[LDA] β1-AlCu3 (Fm-3m), Pd-on-Al substitution (PdAl), 12.5% Pd-doped: DOS within ~0.4 eV of EF = 0.272 states/eV per atom
[HSE12s] SnTiF6 (C2/c), neutral H interstitial, 48-atom cell: calculated max. energy gap near EF = 2.701 eV, calculated energy gap between occupied and unoccupied states = 0.056 eV, total spin moment per cell = 1 μB, maximum local spin moment = 0.393 μB